First-principles data

hydroxylated α-cristobalite SiO2(101) with 4.9 single silanols per nm², reaction Mg-O-H* + HfCl4 → Mg-O-HfCl3* + HCl (next cycle's ligand exchange; following O-H* + MgCp2 → O-Mg(C5H5)* + CpH and then O-Mg(C5H5)* + H2O → O-Mg(OH)* + CpH; the grafted Mg is bonded to two O and one OH of the surface), slab model with a 1.63 nm² lateral cell by r²SCAN+rVV10 (remark: this method missed its lab check on barriers; other bonds change too; the reference surface relaxed to a lower form) → activation barrier (from the adsorbed state) 1.91 eV, transition-state energy (relative to the separated reactants) -0.34 eV, reverse barrier (from the adsorbed products) 0.27 eV, overall barrier (largest rise from any state to a later one, desorption included) 2.15 eV
clean 2×1-reconstructed Si(001), reaction In(CH3)3(g) → In(CH3)2* + CH3* (dissociative adsorption; the two halves go to the two atoms of one dimer) at whichever two nearby dimer atoms give the lowest path (bare Si and bare Si), simulation box cross-sectional area: 2.36 nm2 by r²SCAN+rVV10 (remark: this method missed its lab check on barriers; no saddle was found; the barrier from the intact adsorbed state is unknown) → activation barrier (from the start of the path) 0.00 eV